- Cr₅Te₆Se₂ (C2/m): HISS largest atomic spin magnetic moment 3.510 μ_B
- AuNaSe₂ (P2₁/c): HSE06 hybrid DFT theoretical max. energy gap near E_F 1.621 eV, theoretical energy of the lowest unoccupied state relative to the highest occupied state 1.621 eV
- Sn₂SrSe₃, (010)-oriented film, about 11 Å thick (on the ordered crystal's own axes), with Te for the outermost Se: WC CBM depth below vacuum 3.94 eV
- RhCu₂I₆ (R3̄): DFT-LDA density of states N(E) averaged over approximately E_F ± 0.4 eV 0.823 states/eV per atom
- MgMn2P2O8F2 (P-1): WC largest atomic spin magnetic moment 3.550 μ_B
- TiHf₂SiC₄ (P3m1), vanadium substitutional on Ti, 1 in 4: r2SCAN meta-GGA (remark: doubtful) total spin magnetic moment of the cell 0.250 μ_B, largest atomic spin magnetic moment 0.023 μ_B
- AlAu₂Mn (P6₃/mmc): HISS density of states N(E) averaged over approximately E_F ± 0.4 eV 0.191 states/eV per atom, spin polarisation of the electronic states near the Fermi level 12.27 %, largest atomic spin magnetic moment 4.641 μ_B
- CdCu₂SiS₄(100) surface (I4̄2m), 13.5 Å film: HISS CBM depth below vacuum 4.81 eV
- AlInBSb₃ (Imm2): DFT (PBEsol) enthalpy of formation 0.25 eV/atom
- SnPb₅S₂Te₄ (Pm), S_{Te}⁰ defect (site 1 of 4), 24-atom cell, from the pure elements: DFT-LDA (remark: doubtful: it includes the strain energy of another functional's geometry) E_form -0.05 eV
- NiVBaAs₂ (I4̄m2): HSE06 hybrid DFT (remark: doubtful) largest atomic spin magnetic moment 1.835 μ_B
- TiNb₂Se₆ (C2/m), two-dimensional structure, 2 layers: rVV10 work function 5.20 eV
- ordered Cd₀.₂₅Hg₀.₇₅S₀.₅Se₀.₅ (Amm2): HSE06 hybrid DFT V/N 27.6 Å3/atom
- Al₃CuTi₄(112̄0) surface (R3m), 4.3 Å film: HSE06 hybrid DFT (remark: doubtful: it includes the strain energy of another functional's geometry) specific surface energy 1.70 J/m2
- Hf4FeSi (P4/mcc), (101) surface, 8.2 Å film: DFT (PBEsol) density of states N(E) averaged over approximately E_F ± 0.2 eV 1.141 states/eV per atom
- Ga₂Zn₂MgBa (P3̄m1), Al_{Zn} defect, 1 in 18: DFT-LDA (remark: doubtful: it includes the strain energy of another functional's geometry) substitutional energy 0.06 eV
- Al₂ZnNiIr₂Zr₃(010) surface (Amm2), 12.2 Å film: r2SCAN meta-GGA specific surface energy 2.30 J/m2
- ordered Zr₀.₇₅Ti₀.₂₅Rh (P4/mmm), Na_{Zr} defect (12-fold site), 1 in 12: r2SCAN meta-GGA substitutional energy 1.28 eV
- PtFe₃ (P6₃/mmc): MEAM (force field) compression modulus 200 GPa
- TiTa₂SiC₄ (P3m1): HSE06 hybrid DFT theoretical band-gap energy 0.00 eV
- germanium monophosphide (R3m), two-dimensional structure, 2 layers: r2SCAN meta-GGA (remark: doubtful) ionization energy 5.38 eV
- InNi₂IrB (P2/m), Ga_{B} defect, 1 in 6: DFT (PBEsol) density of states N(E) averaged over approximately E_F ± 0.4 eV 0.543 states/eV per atom
- Os₂Ba₆N₆O (R3̄): DFT (PBEsol) spin polarisation of the electronic states near the Fermi level 6.39 %, largest atomic spin magnetic moment 0.029 μ_B
- NiBiF₆ (R3̄), Mn_{Ni} defect, 1 in 4: r2SCAN meta-GGA density of states N(E) averaged over approximately E_F ± 0.4 eV 0.365 states/eV per atom, spin polarisation of the electronic states near the Fermi level -19.52 %